First-principles data

1. amorphous SiO2 surface at a coverage of 4.1 OH per nm², C atom (in a molecule with no bond to the surface; bonded to 2 H, C and Si) of intact adsorbed (3-aminopropyl)triethoxysilane, adsorption density 0.69 nm⁻²: PBEsol ΔSCF on r²SCAN+rVV10 geometries (remark: its lab check passed, but had no case like this; one small patch, and a learned potential made the glass; the surface is metastable, as it has a lower form) core-level C 1s binding energy (from the vacuum level of the adsorbate-free surface, calibrated to one measured line) 290.12 eV
2. NH2/NH-terminated β-Si3N4(0001) with 6.0 NH2 nm⁻² and 6.0 NH nm⁻², C atom (in CH3; bonded to 3 H, and to N of the surface) of reacted CH2 (turned into CH3 (with H from the slab, on N)), adsorption density 0.67 nm⁻²: r²SCAN ΔSCF on r²SCAN+rVV10 geometries (remark: its lab check passed, but had no case like this; other products may be lower) core-level C 1s binding energy (from the vacuum level of the adsorbate-free surface, calibrated to one measured line) 289.86 eV
3. (2×2)-O/Ru(0001) (0.25 ML, hcp hollow), C atom (bonded to 3 H and N; C-N 1.45 Å; one of 2 alike) of intact adsorbed SiMe2(NMe2)2, adsorption density 0.99 nm⁻²: RPBE ΔSCF on r²SCAN+rVV10 geometries (remark: its lab check passed, but had no case like this; the hole is probably overscreened in this small cell) core-level C 1s binding energy (from the Fermi level, calibrated to one measured line) 285.67 eV
4. gaseous (3-dimethylaminopropyl)dimethylindium (InMe2(dmp)), C atom (bonded to 2 H, N and C), in the isolated-molecule limit: HSE06 ΔSCF on r²SCAN+rVV10 geometries (remark: its lab check passed, but lacked some of these elements) core-level C 1s binding energy (from the vacuum level, calibrated to one measured line) 291.44 eV, core-level C 1s binding-energy shift (relative to C bonded to 4 H in gaseous CH4) 0.60 eV